With vdW-DF2, we obtain for the (010) surface of Sc3Cu in Immm (4.8 Å film) (remark: doubtful: it includes the strain energy of another functional's geometry) a surface energy of 0.98 J m⁻².

Calculations on YNi4GaAl2 (11-20) in R-3m (t_film = 8.0 Å) with r2SCAN yield a surface energy of 1.71 J m⁻².

Calculations on the (101) surface of Mn2FeB2 in P4/mbm (9.0 Å film) with MACE-MPA-0 (machine-learned potential) yield a surface energy of 3.18 J m⁻².

Calculations on the (010) surface of TiMo3 in Cmmm (9.0 Å film) with PET-OMAD-S (machine-learned potential) yield a surface energy of 2.64 J m⁻².

Calculations on the (11-20) surface of PdAg in P-6m2 (4.2 Å film) with PBEsol yield a surface energy of 1.61 J m⁻².

With PBEsol, we obtain for CoV (10-10) in P6_3/mmc (t_film = 8.1 Å) a surface energy of 3.18 J m⁻².

With MACE-MPA-0 (machine-learned potential), we obtain for PtNi3Al6 (11-20) in P3m1 (t_film = 8.1 Å) a surface energy of 1.48 J m⁻².

With LDA+SOC, we obtain for Ni5Si (010) in Cmmm (t_film = 5.1 Å) (remark: doubtful: it includes the strain energy of another functional's geometry) a surface energy of 2.78 J m⁻².